Computed values

Crystal	Space group	System	Theory	Remark	Indium-115 isotropic HFC constant [MHz]	¹¹⁵In anisotropic HF coupling A_aniso (A∥ = A_iso + 2A_aniso) [MHz]
bixbyite In2O3	Ia-3	pair made of oxygen-site nitrogen and indium-site silicon, charge +3, spin 1/2, on the In site with 6 O at a mean 2.19 Å, about C1 symmetry, nucleus: In with 5 O at 2.09 to 2.31 Å, 3.56 Å from the atom with the most spin	HSE	the isotropic part lacks core polarization	-16.5	-0.14